## a-Si$_{3}$N$_{4}$ surface bearing 4.3 NH$_{2}$ groups and 4.3 NH groups per nm², dichlorodimethylsilane adsorbed, 1.16 nm² slab cell, gas phase at 10 Pa
transition-state theory on r2SCAN+rVV10 results
remark: not checked against measurements; one patch of a glass that a learned potential made; the slab has a lower form
log10 of the equilibrium fractional coverage by the intact molecule, ignoring reactions (250 °C): -8.7

## scission of the Si-N bond of Si(OH)₃-NHSi(OH)₃ (a Si3N4 model cluster) by HF₂⁻ in aqueous solution, microsolvated by 3 extra waters, 1 mol/L etchant, associative route
r2SCAN-D4/SMD//B3LYP-D4 results
remark: this method missed its lab check; ωB97M-V's Si-N barriers are far below those from measured etch rates
Gibbs energy barrier at 25 °C (largest rise from the reactants or any minimum reached first): 42.8 kJ/mol
log10 of the Eyring rate per bond in s⁻¹ (25 °C, 1 mol/L of etchant): 5.3

## gas-phase dissociation GeMe2(iPr)⁻ → GeMe(iPr) + CH3⁻
ωB97M-V//ωB97X-D3(BJ) results
remark: not checked against measurements
dissociation energy at 0 K: 3.33 eV

## W(110) (clean surface), reaction Hf(NMe2)4 → Hf(NMe2)3* + NMe2* (Hf(NMe2)4 = tetrakis(dimethylamido)hafnium) at a full inhibitor layer of trimethylamine (bound by NMe3 → C3H8N* + ½ H2; 3.4 per nm²), 1.48 nm² slab cell, gas phase at 10 Pa
transition-state theory on optB88-vdW//r2SCAN+rVV10 results
remark: not checked against measurements; no saddle was found; the inhibitors move aside, over an unknown barrier; the product can fall back, so it assumes a further step that takes 1 s; the products lie above the transition state; with estimated vibrations
log10 of the net rate per site in s⁻¹, ignoring competing reactions (150 °C): -41.1
log10 of the net rate per site in s⁻¹, ignoring competing reactions (250 °C): -37.0
log10 of the net rate per site in s⁻¹, ignoring competing reactions (350 °C): -34.2

## AlN (wurtzite), Li content 16.7% and P content 16.7% of cation sites, relaxed lattice parameters and positions (zero stress), one Al$_{32}$Li$_{8}$P$_{8}$N$_{48}$ SQS, no configurational averaging
r2SCAN+rVV10 results
remark: this method missed its lab check
optical permittivity perpendicular to c: 4.50
optical permittivity along c: 4.69

## Ru$_{2}$Al$_{3}$ in I4/mmm, no. 139
r2SCAN + spin-orbit coupling results
remark: not checked against measurements
electron-phonon coupling constant λ: 0.166
transport electron-phonon coupling constant λ_tr (along a): 0.159
transport electron-phonon coupling constant λ_tr (along c): 0.187
logarithmic average phonon energy ω_log: 24.6 meV

## RuAl in Pm$\bar{3}$m, no. 221, substitutional Ta on the Ru sublattice at an anti-phase boundary on (112), displacement vector 1/2[11$\bar{1}$], after lateral displacement from the ideal structure
RPBE on r2SCAN geometries results
remark: not checked against measurements
segregation energy (on the site nearest the fault plane, negative if bound): -0.924 eV

## reaction Al(C$_{2}$H$_{5}$)I* → AlI* + C$_{2}$H$_{5}$* on Al-terminated γ-TiAl(110)
harmonic transition-state theory on r2SCAN+rVV10//rev-vdW-DF2 results
remark: the same calculation in rev-vdW-DF2 missed its lab check on barriers; the slab's lower magnetic state isn't used
log10 of the forward rate constant in s⁻¹ (200 °C): 8.2
log10 of the forward rate constant in s⁻¹ (300 °C): 8.9
log10 of the forward rate constant in s⁻¹ (400 °C): 9.4
log10 of the backward rate constant in s⁻¹ (300 °C, per site at unit coverages): 11.9

## Si-N bond breaking in silicon nitride (modeled by the cluster SiF$_{3}$-N(SiH$_{3}$)$_{2}$) by an aqueous etchant of HF plus H$_{3}$PO$_{4}$, 3 additional explicit water molecules, 1 M preassociated etchant, associative pathway
r2SCAN-D4/SMD//B3LYP-D4 results
remark: this method missed its lab check
Gibbs energy of the third intermediate relative to the separated reactants (adduct, 25 °C): -23.8 kJ/mol
Gibbs energy of the fourth transition state relative to the separated reactants (Si-N breaks, 25 °C): -13.4 kJ/mol
Gibbs energy of the product complex relative to the separated reactants (25 °C): -37.5 kJ/mol

## B + Ge system (two neutral atoms in free space), lowest state found, classical two-body scattering using the repulsive portion of V(R), COM collision energy
scalar-relativistic PBE0 results
remark: not checked against measurements
momentum-transfer cross section (at 100 eV): 2.07 Å²
momentum-transfer cross section (at 300 eV): 1.11 Å²
momentum-transfer cross section (at 1000 eV): 0.502 Å²
momentum-transfer cross section (at 3000 eV): 0.199 Å²

## MoO(OH)F$_{2}$* → MoO$_{2}$F$_{2}$* + H* on Mo(110)
optB88-vdW//rev-vdW-DF2 results
remark: the same calculation in rev-vdW-DF2 missed its lab check
activation barrier from the adsorbed reactant: 0.81 eV

## gas-phase reaction InCl2(SH) → InCl2 + SH
ωB97M(2)//PBE0-D3(BJ) results
remark: not checked against measurements
bond dissociation enthalpy at 298 K: 296.5 kJ/mol

## amorphous WO$_{3}$ with one added Na atom, E$_{F}$ = E$_{g}$/2 above the VBM
DD-PBE0 on r2SCAN geometries results
remark: not checked against measurements; a learned potential made the glass
most stable charge state: 1 e

## CH$_{2}$CHN/NiAl(110) with mixed Al/Ni termination
rev-vdW-DF2 results
net Bader charge on the adsorbate: -1.52 e
work function change on adsorption (one adsorbate per 0.94 nm²): -0.34 eV
highest harmonic wavenumber of the adsorbate: 3013 cm-1

## Ru(cyclo[C(CHCH3)CHCHCHCHCH])(chd) adsorbed on Ru(10-11), chd: 1,3-cyclohexadiene
r2SCAN+rVV10//rev-vdW-DF2 results
remark: the same calculation in rev-vdW-DF2 missed its lab check
formation energy (against Ru(s), CH4(g) and H2(g)): 11.06 eV

## CH$_{3}$N/Al$_{3}$Sc(111) with mixed Al/Sc termination
RPBE//rev-vdW-DF2 results
remark: the same calculation in rev-vdW-DF2 missed its lab check
formation energy (against CH4(g), NH3(g) and H2(g)): 0.54 eV

## amorphous In-Ga-Zn oxide (In:Ga:Zn = 2:1:1), O atom (bonded to 2 In, 1 Ga and 1 Zn at 2.03 to 2.15 Å), defect-free, quenched sample 1
r2SCAN meta-GGA results
remark: such values missed their lab check; a learned potential made the glass
quadrupole coupling C_Q of ¹⁷O: 2.69 MHz
field-gradient asymmetry η: 0.52

## gaseous W(CO)5(CNMe), name: pentacarbonyl(methyl isocyanide)tungsten
r2SCAN-D4//ωB97X-D3(BJ) results
remark: not checked against measurements
vertical ionization energy: 7.81 eV
adiabatic ionization energy: 7.81 eV

## reaction OCH$_{2}$CF$_{3}$(g) + e⁻ → CF$_{3}$CHO(g) + H⁻(g), parent molecule: 2,2,2-trifluoroethoxyl radical
CCSD(T)//ωB97X-D3(BJ) results
remark: not checked against measurements
thermochemical threshold energy at 0 K: 0.24 eV

## alpha-Al2O3 in R-3c, Au on Al's site, charge -2, Au relaxed off the site, no free-carrier scattering, averaged over directions
PBEsol (partly with r2SCAN force constants) + T-matrix and Boltzmann transport results
remark: the same calculation in r2SCAN missed its lab check on dopants that give free carriers; the defect's scattering is probably a little low
threshold defect concentration (lowering the lattice thermal conductivity at 300 K by 10%): 1.2e+19 cm⁻³
threshold defect concentration (lowering the lattice thermal conductivity at 300 K by 50%): 1.9e+20 cm⁻³

## CH$_{2}$CO adsorbed on the Pt (111) facet
detailed balance with unit sticking on RPBE//rev-vdW-DF2 results
remark: the same calculation in rev-vdW-DF2 missed its lab check on binding energies
log10 of the desorption rate constant in s⁻¹ (200 °C): 6.6
log10 of the desorption rate constant in s⁻¹ (300 °C): 8.4
log10 of the desorption rate constant in s⁻¹ (400 °C): 9.7

## reaction Cu(iPr-amd)* → Cu* + iPr-amd* on Al-terminated θ-CuAl2(001) precovered with 21.9 Cu per nm², 1.83 nm² cell, iPr-amd: N,N'-diisopropylacetamidinate
RPBE//rev-vdW-DF2 results
remark: the surface itself rearranges; the layer rearranges into a lower form than its reference; the saddle has no imaginary mode on a rigid slab; counts from the reactant's rearranged layer; the layer is metastable
activation barrier from the adsorbed reactant: 0.27 eV

## otherwise clean Si(001)-2×1, strained by +3.0% in its plane, reaction SiH2Cl* → SiH2* + Cl* (decomposition of an adsorbed fragment; the group's Cl moves to a surface Si atom that is three or more bonds from its site, and its Si atom bonds to a surface Si atom that is two bonds from its site) at the two atoms of one dimer (Si-SiH2Cl and Si-Cl), 2.51 nm² cell
RPBE//r2SCAN+rVV10 results
remark: r2SCAN+rVV10 missed its lab check on barriers; a bare dimer is flat rather than buckled in some state; on this stretched face a flat dimer may be lower; the path was followed in a higher electronic state
activation barrier (from an intermediate): 0.93 eV
overall barrier (largest rise from any state to a later one): 0.96 eV

## germanium-doped Hf$_{0.5}$Zr$_{0.5}$O$_{2}$, orthorhombic, space group Pbcn (No. 60), 18.8% cation-site doping, relaxed lattice parameters and positions (zero stress), one Hf$_{13}$Zr$_{13}$Ge$_{6}$O$_{64}$ SQS, no configurational averaging
r2SCAN+rVV10 results
effective coordination number of O: 2.8
mean bond length of O: 2.047 Å

## TiN(111), with a full layer of O in the places of the next N, and H on one O in three, reaction O-H* + WF6 → O-WF5* + HF, 0.93 nm² cell, gas at 10 Pa
transition-state theory on optB88-vdW//r2SCAN+rVV10 results
remark: r2SCAN+rVV10 missed its lab check on sticking probabilities; crowded by its periodic images; the adsorbed molecule is an ion
log10 of the net rate per site in s⁻¹, ignoring competing reactions (150 °C): 1.8
log10 of the net rate per site in s⁻¹, ignoring competing reactions (250 °C): 1.5
log10 of the net rate per site in s⁻¹, ignoring competing reactions (350 °C): 1.3
log10 of the net rate per site in s⁻¹, ignoring competing reactions (450 °C): 1.1

## SrTl in Pm-3m, r2SCAN structure
r2SCAN meta-GGA results
mean Fermi velocity: 9.29 ×10⁵ m/s

## the reaction HCO* → CO* + H* on Si/Ti-terminated C54-TiSi2(131) (axes a < b < c)
rev-vdW-DF2 results
remark: not checked against measurements
reaction energy (each species adsorbed separately): 0.26 eV

## AlN, Zr-for-Al substitution (Zr$_{\mathrm{Al}}$), most stable configuration of each charge state
DD-r2SCAN results
remark: not checked against measurements
lowest principal value of the elastic dipole (positive if it expands the crystal) (charge +1, Fermi level at the valence band top): 10.4 eV
middle principal value of the elastic dipole (positive if it expands the crystal) (charge +1, Fermi level at the valence band top): 10.4 eV
highest principal value of the elastic dipole (positive if it expands the crystal) (charge +1, Fermi level at the valence band top): 13.7 eV

## a-InGaZnO$_{4}$, O atom (bonded to 1 In, 1 Ga and 1 Zn; to 1 In, 1 Ga and 2 Zn without the defect; 3.15 Å from the defect) at interstitial H (charge -1; as a hydroxyl; nearest metals Zn at 2.4 Å, Zn at 2.4 Å, Zn at 2.4 Å, Zn at 2.9 Å and Zn at 3.0 Å)
r2SCAN meta-GGA results
remark: such values missed their lab check; a learned potential made the glass; metals trap two of the electrons, and in HSE06 such forms are almost never as stable as charge +1; includes a lasting rearrangement of the glass
quadrupole coupling C_Q of ¹⁷O: 4.90 MHz
field-gradient asymmetry η: 0.22

## one I atom replacing one Si atom 5.1 Å under the Si-terminated (011) face of PtSi, indexed with b < a < c
RPBE on rescaled rev-vdW-DF2 geometries results
remark: the same calculation in rev-vdW-DF2 missed its lab check on pure metals
substitution energy (I taken from gaseous HI minus ½ H2, Si returned to solid Si): 4.06 eV

## CoSi$_{2}$ in Fm$\bar{3}$m, no. 225, substrate-free layer, 1.84 nm thick, parallel to the (111) plane, 18 atomic layers thick, terminated on each side by Si 0.77 Å above the next Co plane before relaxation, ordered top-side F adsorption at 8.2×10¹⁴ atoms/cm², [10$\bar{1}$] transport at 300 K
r2SCAN meta-GGA results
remark: not checked against measurements; partly reconstructed from the ideal cut
ballistic conductance per width (Fermi level shifted by -0.2 eV): 17.3 G₀/nm
ballistic conductance per width (Fermi level shifted by -0.1 eV): 17.1 G₀/nm
ballistic conductance per width (Fermi level shifted by +0.1 eV): 15.7 G₀/nm
ballistic conductance per width (Fermi level shifted by +0.2 eV): 14.5 G₀/nm

## Ta in Im$\bar{3}$m, no. 229, Sn_Ta at the 1/2⟨111⟩ edge dislocation, 1/2⟨111⟩(110) slip system, dislocation line along ⟨112⟩, one defect every 8.0 Å along the dislocation
DFT (PBEsol) results
distance from Sn to its nearest atom (in the bulk): 2.92 Å
Löwdin charge of Sn (in the bulk): -0.33 e